crystal; case; theory; remark; result
the aqueous equilibrium [Bi(HO2)2(H2O)4]⁺ + HO2⁻ ⇌ [Bi(HO2)2(H2O2)(OH)] + 3 H2O; ligand, in any protonation state: peroxide; ωB97M-V/C-PCM//B3LYP-D4 with no outer waters; the same calculation in ωB97M-V/SMD missed its lab check; log10 of the binding constant at 25 °C 22.2
dissociative electron attachment to gas-phase CF₃SF₅ yielding SF₄CF₃⁻ + F; parent molecule: trifluoromethylsulfur pentafluoride; ωB97M-V//ωB97X-D3(BJ); not checked against measurements; thermochemical threshold energy at 0 K 0.08 eV
Al(C2H5)3 adsorbed on Al-terminated θ-CuAl2(001) precovered with 1.1 dmap per nm²; 1.83 nm² cell, dmap: 1-dimethylamino-2-propoxide; rev-vdW-DF2; "this method missed its lab check on clean surfaces; it may split as it lands"; adsorption energy (negative if bound) -1.31 eV
GaCl₃ on bare CoSi₂(111) terminated by a Si-Co-Si trilayer; 0.91 intact molecules per nm²; rev-vdW-DF2; "partly dissociated, with a bond stretched by over 18%; at best metastable, as a reacted form is lower in r2SCAN+rVV10"; shortest bond from adsorbate Ga to surface Co 2.31 Å
amorphous sp² network of BN; reaction B-N + NH3 → B-NH2 + H-N of one molecule with one B-N bond, for cleavage of one 1.51 Å bond chosen for its low transition- and final-state energies, with attack on B bound to 3 N and the leaving N bridging 3 B at 105° and 135° to the cleaved bond; PBE0-D3(BJ) on r²SCAN+rVV10 geometries; "the glass is a bond-switching model; the highest of 2 saddles"; calculated gap of the cell at Γ (at the transition state) 4.34 eV
dissociation of adsorbed CHOH into adsorbed HCO and H on Pt(111); -; harmonic transition-state theory on optB88-vdW//rev-vdW-DF2; the same calculation in rev-vdW-DF2 missed its lab check on barriers; "log10 of the forward rate constant in s⁻¹ (200 °C) 11.8; log10 of the forward rate constant in s⁻¹ (300 °C) 12.1; log10 of the forward rate constant in s⁻¹ (400 °C) 12.3; log10 of the backward rate constant in s⁻¹ (300 °C, per site at unit coverages) 8.6"
CaF2-type platinum dialuminide; -; r²SCAN with spin–orbit coupling; not checked against measurements; "electron-phonon coupling constant λ 0.429; transport electron-phonon coupling constant λ_tr 0.415; logarithmic average phonon energy ω_log 16.5 meV"
the reaction IrH(PF3)* → Ir(PF3)* + H* on Ir(111); -; r²SCAN+rVV10//rev-vdW-DF2; this method puts whole depositions too far uphill; reaction energy (each species adsorbed separately) 0.13 eV